Y$_{2}$SiGeO$_{7}$ [#8]
functional: LDA
hole effective mass m$_{h}$* harmonically averaged over directions: 2.850 mₑ

V$_{2}$MoO$_{8}$, isolated sheet
functional: PBE
hole effective mass m$_{h}$* harmonically averaged over directions: 6.018 mₑ

Sn$_{6}$SiGeO$_{16}$ [#71]
functional: LDA
hole effective mass m$_{h}$* harmonically averaged over directions: 1.559 mₑ
ΔH$_{mix}$ relative to Sn$_{3}$GeO$_{8}$ (Cmmm) and Sn$_{3}$SiO$_{8}$ (Cmmm): 2.103 meV atom⁻¹

BaTaSbO$_{6}$ [#149]
functional: PBE
hole effective mass m$_{h}$* harmonically averaged over directions: 1.893 mₑ